Simulation summary

compound; symmetry; system; method; remark; result
GeSc2Se4; -; two-dimensional crystal; HSE12s; -; theoretical smallest valence-to-conduction band gap at the same k-point 1.173 eV
C6H6N2O4S; Cc, No. 9; +1.5% shear strain between [001] and [010]; rVV10; doubtful: the cell isn't fully relaxed; theoretical smallest valence-to-conduction band gap at the same k-point 2.508 eV
Ge6SnSi3C6; Pm; -; TASK; -; theoretical smallest valence-to-conduction band gap at the same k-point 0.662 eV
Sn4H8N2S2; C2/c, No. 15; -2% biaxial strain in the (001) plane; DFT-HSE06; -; theoretical smallest valence-to-conduction band gap at the same k-point 2.728 eV
MgPb3Se3Te; Pmm2; -; B1WC; -; "theoretical smallest valence-to-conduction band gap at the same k-point 0.727 eV; median optical excitation energy 3.262 eV"
C8H10N2O6; P1, No. 1; at 3 GPa; evGW0@r2SCAN; -; theoretical smallest valence-to-conduction band gap at the same k-point 5.489 eV
KFeAlH6; P312; on the lattice of KOsAlH6; GW (G₀W₀@r2SCAN); -; theoretical smallest valence-to-conduction band gap at the same k-point 2.635 eV
CsCdN3O6; R3, No. 146; -; HSE06@PBE; -; theoretical smallest valence-to-conduction band gap at the same k-point 4.147 eV
Ba4SnGe3O12; P1, No. 1; +2% biaxial strain in the (001) plane; r2SCAN0; -; theoretical smallest valence-to-conduction band gap at the same k-point 5.834 eV
RaAgSF; P4/nmm, No. 129; -; rSCAN; -; theoretical smallest valence-to-conduction band gap at the same k-point 1.672 eV
CsAlTe2; C2/c; -; DFT-r2SCAN; -; theoretical smallest valence-to-conduction band gap at the same k-point 2.735 eV
C2P2O6S2; C2/c, No. 15; at 6 GPa; HSE06+D3; -; "theoretical smallest valence-to-conduction band gap at the same k-point 2.801 eV; hole effective mass (harmonic mean over directions) 1.001 m0"
MgGaF5; C2/c, No. 15; -; GW (G₀W₀@HSE06); -; theoretical smallest valence-to-conduction band gap at the same k-point 10.57 eV
KScS2; C2, No. 5; on the lattice of KAlS2; DFT-PBEsol; -; theoretical smallest valence-to-conduction band gap at the same k-point 2.054 eV
Al2SnSe; I-42d; at 4 GPa; DFT-HSE06; -; theoretical smallest valence-to-conduction band gap at the same k-point 1.846 eV
AgCuHgGeS4; I-4, No. 82; -3% uniaxial strain along [100]; sX-LDA; -; theoretical smallest valence-to-conduction band gap at the same k-point 1.109 eV
SrCd5Se6; C2/m, No. 12; -; HSE12; -; theoretical smallest valence-to-conduction band gap at the same k-point 1.904 eV
LaInHgS3; Cmcm, No. 63; -1% uniaxial strain along [100]; DFT-HSE06; -; theoretical smallest valence-to-conduction band gap at the same k-point 1.614 eV
CS2; P42/mnm, No. 136; at 0.5 GPa; rVV10; -; theoretical smallest valence-to-conduction band gap at the same k-point 2.548 eV
Ge3Cl8; F-43c; at 4 GPa; r2SCAN+D3(BJ); -; theoretical smallest valence-to-conduction band gap at the same k-point 4.258 eV
C20H14N2O2; P-1; -; SOGGA11; -; theoretical smallest valence-to-conduction band gap at the same k-point 2.006 eV
Mg5S3Te2; Immm, No. 71; -; HISS; -; theoretical smallest valence-to-conduction band gap at the same k-point 1.354 eV
C34H16; P21/c, No. 14; -1.5% biaxial strain in the (001) plane; RS-DDH; -; theoretical smallest valence-to-conduction band gap at the same k-point 2.756 eV
Al7Sb5As2; R3m; at 4.5 GPa; LAK; -; theoretical smallest valence-to-conduction band gap at the same k-point 1.187 eV